{"compound": "monoclinic PbCd3Se3S", "space_group": "Cm", "method": "DFT (PBEsol)", "theoretical energy band gap [eV]": 1.11}